Computed values

formula; space group; case; functional; Bader charge of As (mean over 4 atoms 2.6 Å from the defect's centre) [e]; Bader charge of Ga (mean over 12 atoms 4.1 Å from the defect's centre) [e]
zinc-blende GaAs; No. 216; substitutional Sb on the Ga site (SbGa), charge +2; DFT (r2SCAN); -0.54; 0.66